DFT results

At the r²SCAN level, Nb5CuB3 in P-1 shows a volumetric mass density of 7.97 g/cm3, an energy relative to competing phases of 51 meV per atom, a cohesive energy of the solid of 6.62 eV atom⁻¹ and a density of states at the Fermi energy of 0.40 per eV per atom.
At the r2SCAN+rVV10 level, In$_3$ScSe$_6$ in P-4m2 shows a volumetric mass density of 5.37 g/cm3, an energy relative to competing phases of 12 meV per atom and a cohesive energy of the solid of 3.82 eV atom⁻¹.
According to r²SCAN, Fe$_2$CrTi$_3$N in Fd-3m has a volumetric mass density of 6.23 g/cm3, an energy relative to competing phases of 81 meV per atom, a cohesive energy of the solid of 5.16 eV atom⁻¹ and a density of states at the Fermi energy of 0.43 per eV per atom.
According to r²SCAN, In$_2$Na$_3$ in P4$_1$32 has a volumetric mass density of 3.57 g/cm3, an energy relative to competing phases of 22 meV per atom, a cohesive energy of the solid of 1.79 eV atom⁻¹ and a density of states at the Fermi energy of 0.41 per eV per atom.